C9H9N5O [P-1, no. 2]
functional: r2SCAN+rVV10
average C Bader charge: 0.39 e
average H Bader charge: 0.25 e
average O Bader charge: -1.25 e
average N Bader charge: -0.90 e

PrPt4In [F-43m]
functional: r²SCAN
unscreened free-carrier plasma energy ħω_p: 3.42 eV
first (lowest) plasmon energy: 12.73 eV
fraction of incident sunlight absorbed by an opaque specimen: 42 %
visible light transmittance of a 10 nm film: 15 %
interband ε2 averaged over 800–2500 nm: 39

LuYN2 [R-3m]
functional: r²SCAN
number of electrons in occupied 2p states per N atom: 4.2
mean energy of the filled nitrogen 2p states measured from the valence band edge: -2.14 eV

LaTiGe [P4/nmm]
functional: r²SCAN
remark: metallic, and in good metals electrons carry most of the heat
K/G: 1.60
vl: 4.42 km/s
transverse elastic wave velocity vt: 2.58 km/s
average acoustic velocity: 2.86 km/s
Debye temperature (ΘD): 296 K
theoretical minimum κL: 0.64 W/m-K